Compound, System, Method, Remark, Switching barrier [meV per formula unit]
"wz-AlN:Zn,Zr with 16.7% Zn and 16.7% Zr as percentages of all cation sites", "(0001) film at 0% biaxial strain, one quasi-random Al32Zn8Zr8N48 cell, uniform polarization reversal through the layered hexagonal structure", HSE06 on r2SCAN+rVV10 geometries, not checked against measurements, 311.1